First-principles data

## SrCuIn5 in C2/c
r2SCAN results
density: 6.71 g/cm³
energy above competing phases: 3 meV/atom
cohesive energy: 2.84 eV/atom
states at Fermi level: 0.26 per eV per atom

## CaRuGe2 in Cmcm, ISPIN = 1
r2SCAN results
density: 6.01 g/cm³
cohesive energy: 4.55 eV/atom
states at Fermi level: 0.261 per eV per atom

## Rb2KZrTeBrF4 in I4mm
r2SCAN results
density: 3.45 g/cm³
energy above competing phases: 34 meV/atom
cohesive energy: 4.34 eV/atom

## Fe2Pd3CuZn2Al4 in P-3m1
r2SCAN results
density: 7.60 g/cm³
cohesive energy: 4.02 eV/atom
states at Fermi level: 0.424 per eV per atom

## Ba3B2 in C2/m
r2SCAN results
density: 3.66 g/cm³
cohesive energy: 3.86 eV/atom
states at Fermi level: 0.39 per eV per atom

## Fe3Co2Ni in P-3m1
r²SCAN+rVV10 results
density: 8.40 g/cm³
energy above competing phases: 69 meV/atom
cohesive energy: 5.06 eV/atom
states at Fermi level: 1.44 per eV per atom

## V5B2As in I4/mcm
r2SCAN results
density: 6.51 g/cm³
energy above competing phases: -55 meV/atom
cohesive energy: 5.60 eV/atom
states at Fermi level: 0.33 per eV per atom

## CrThS3 in Pnma
r2SCAN results
density: 6.07 g/cm³
energy above competing phases: -8 meV/atom
cohesive energy: 5.41 eV/atom

## Cu2Cd3O5 in P2_1/c
r²SCAN+U results
density: 7.58 g/cm³
energy above competing phases: 17 meV/atom
states at Fermi level: 0.02 per eV per atom

## YCuO3 in R-3c
r²SCAN+U results
density: 6.24 g/cm³
energy above competing phases: 113 meV/atom

## BaMn3S4 in Ama2
r2SCAN results
density: 3.65 g/cm³
energy above competing phases: 39 meV/atom
cohesive energy: 4.37 eV/atom

## GeSi2Te5 in P-3m1
r²SCAN+rVV10 results
density: 5.46 g/cm³
energy above competing phases: 170 meV/atom
cohesive energy: 3.19 eV/atom
states at Fermi level: 0.50 per eV per atom

## Hf3S5 in P-1
r²SCAN+rVV10 results
density: 7.05 g/cm³
energy above competing phases: 4 meV/atom
cohesive energy: 6.22 eV/atom
states at Fermi level: 0.32 per eV per atom

## NbV4Ga3 in P4/mmm
r2SCAN results
density: 7.06 g/cm³
energy above competing phases: 54 meV/atom
cohesive energy: 4.47 eV/atom
states at Fermi level: 0.66 per eV per atom

## Au2GeSiP2 in P1
r²SCAN+rVV10 results
density: 8.03 g/cm³
energy above competing phases: -17 meV/atom
cohesive energy: 4.14 eV/atom

## Fe3Bi in P6_3/mmc
r2SCAN results
density: 9.83 g/cm³
energy above competing phases: 267 meV/atom
cohesive energy: 3.80 eV/atom
states at Fermi level: 0.38 per eV per atom